Simulation summary

formula & symmetry & system & theory & remark & calculated electronic band gap [eV] \\
\hline
MoVS$_{3}$Se & Cm & sheet, 1 ML & r2SCAN+D3(BJ)+SOC & - & 0.0 \\
Ga$_{2}$SSe$_{2}$ & Cm & (010) surface, 7.5 Å slab & HSE12s & - & 3.2 \\
Al$_{4}$AsPSb$_{2}$ & C2 & - & DFT (LDA) & - & 1.1 \\
Ca5Pt2 & C2/c & - & hybrid DFT (HSE06) & - & 0.0 \\
Ni-Cu-Sn compound Ni$_{2}$CuSn$_{4}$ & R$\bar{3}$m & - & hybrid DFT (HSE06) & - & 0.0 \\
Ni-Cu compound Ni$_{3}$Cu & P4/mmm & (110) surface, 7.0 Å slab & DFT (r2SCAN) & - & 0.0 \\
K$_{2}$Li$_{3}$AgV$_{2}$O$_{8}$ & P$\bar{4}$ & - & DFT (r2SCAN) & - & 2.9 \\
Hf$_{4}$NbMoC$_{5}$N & P1 & - & DFT (PBEsol) & - & 0.0 \\
Sc4RhPd2Ga & R-3m & (10-10) surface, 6.7 Å film & HISS & - & 0.0 \\
In$_{4}$Al$_{2}$P$_{2}$Sb$_{3}$As & Pm & - & TPSSh & - & 0.8 \\
Mg$_{3}$SnSe$_{4}$ (magnesium tin selenide) & I$\bar{4}$2m & (100) surface, 15.4 Å slab & r2SCAN+D3(BJ) & doubtful: the gap is so narrow that the bands may be crossed or inverted & 0.0 \\
Ti$_{3}$Au$_{3}$Zn$_{3}$AlGa$_{2}$ & P$\bar{1}$ & - & hybrid DFT (HSE06) & - & 0.0 \\